Simulation summary

PBEsol run on Ca2In4S7O [R3m] finished: aggregate shear-wave velocity VS = 1.622 km s⁻¹, Debye temperature ΘD from the average sound velocity = 193.8 K
MGGAC run on Hf2SnGeO8 [Cmmm] finished: mh* (harmonic average over directions) = 1.747 m₀
r2SCAN run on CaNbO3 [Imma] finished: near-Fermi-level density of states (DOS, window half-width ≈ 0.4 eV) = 0.335 states/eV per atom
PBEsol run on AcCuF6 [C2/m] finished: ΔEf = -2.77 eV atom⁻¹
MACE-MPA-0 (machine-learned potential) run on La2CdSi [Pmmm] (remark: doubtful: it relaxed to a cell whose proportions differ from the given one's by over 8%) finished: isotropic shear modulus μ (Hill approximation) = 17.86 GPa, Hill Young's modulus EH = 48.11 GPa, elastic stiffness c11 = 74.64 GPa, elastic stiffness c12 = 59.15 GPa, elastic stiffness c13 = 38.34 GPa, elastic stiffness c33 = 62.21 GPa
r²SCAN+D3(BJ) run on K2NaLiSSe [Pmm2], +1% biaxial strain in the (100) plane, other dimensions held finished: εs = 9.5
vdW-DF3-opt1 run on K2ScH5 [P4/mmm] (remark: doubtful) finished: CBM effective mass = 1.06 m₀
PET-OMAD-S (machine-learned potential) run on BaSrGeSe4 [Pm] finished: Γ-point frequency of the computational cell's topmost phonon branch = 288.8 cm-1
PBEsol run on Ga7P4As3 [R3m] finished: theoretical Eg (direct) = 1.042 eV
rMGGAC run on NbPdAl [I4mm], fixed NbPdGa cell finished: near-Fermi-level density of states (DOS, window half-width ≈ 0.2 eV) = 0.344 states/eV per atom, Fermi-surface average of vF = 5.185 10⁵ m/s
r²SCAN0 run on CdZnS2 [R3m], -0.8% uniaxial strain along [0001] finished: theoretical Eg (direct) = 3.429 eV
r2SCAN run on BeAg2GeSe4 [I-4] finished: ΔEf = -0.41 eV atom⁻¹
HSE06 run on MgBeGe2P4 [I-4], under biaxial strain of -1% in the (110) plane finished: lowest optical-branch frequency at the BZ center (negative for an imaginary mode) = 122.6 cm-1
LDA run on Ba2Ag2S2Se [C2/m], under biaxial strain of -1.5% in the (001) plane finished: strain energy = 4.161 meV/atom, mean biaxial stress (tension positive) = -1.690 GPa
r2SCAN run on TlCu3SeS [C2/m] finished: mh* (harmonic average over directions) = 0.551 m₀, Γ-point frequency of the computational cell's topmost phonon branch = 319.1 cm-1
r2SCAN run on NiRhAl2 [R3m] finished: near-Fermi-level density of states (DOS, window half-width ≈ 0.2 eV) = 0.568 states/eV per atom, Fermi-surface average of vF = 4.169 10⁵ m/s